Calculated properties

In4Bi (P-3m1, No. 164) by DFT (PBEsol) (remark: without LO-TO splitting) => top optical phonon 118 cm⁻¹
SnGe3S8 (C2/m, No. 12), on the lattice of SnPt3S8 by rVV10 (remark: without LO-TO splitting) => top optical phonon 342 cm⁻¹